First-principles data

bare Ru(0001), surface Ru atom (bonded to 9 Ru, and to N of the adsorbate; 0.1 Å above the adsorbate-free surface's top heavy atom; one of 4 alike) beside intact adsorbed Mo(NtBu)2(NMe2)2, coverage 0.63 per nm²
functional: r2SCAN on r2SCAN+rVV10 geometries
remark: partly dissociated, with a bond stretched by over 18%
Q_Bader of Ru (ground state): 0.14 e
Bader charge on Ru in the core-hole state, including the charge of the hole: -0.15 e
difference between the highest and lowest initial-state Ru 3d5/2 shifts of like atoms: 0.10 eV